{"formula": "Al substitutional at the W site of freestanding single-layer 2H-WS₂", "xc": "HSE06 hybrid DFT", "remark": "such sites, shapes and spins missed their lab check", "total magnetic moment (spin only) in charge state -2 [μ_B]": 1, "shortest Al–S bond length, charge state -2 [Å]": 2.35, "q_Bader(Al), charge state -2 [e]": 2.39}